| Formula | Symmetry | System | Method | Result |
|---|---|---|---|---|
| AgAl₂CaZn | Imm2 | in the SrAgZnAl₂ lattice | DFT (r2SCAN) | density of states N(E) averaged over approximately EF ± 0.2 eV 0.432 states/eV per atom; Drude plasma energy ħω_p averaged over directions 6.053 eV; ρ0λ averaged over transport directions 11.80 10⁻¹⁶ Ω m² |
| AsCuGeTe | R3m | - | vdW-DF-cx | density of states N(E) averaged over approximately EF ± 0.2 eV 0.288 states/eV per atom; average Fermi velocity 4.353 10⁵ m/s |
| VSe₂ (vanadium diselenide) | P6₃mc | in the VS₂ lattice | rVV10 | density of states N(E) averaged over approximately EF ± 0.2 eV 0.776 states/eV per atom |
| cubic BaFeO₃ | - | +2.4% (111) biaxial strain | DFT (LDA) | density of states N(E) averaged over approximately EF ± 0.2 eV 0.249 states/eV per atom; spin polarization near the Fermi level -27.86 %; largest local spin magnetic moment μ_spin 2.706 Bohr magnetons; energy difference ΔE with respect to the unstrained lattice 15.04 meV/atom; mean in-plane normal stress in the tension-positive convention 8.779 GPa |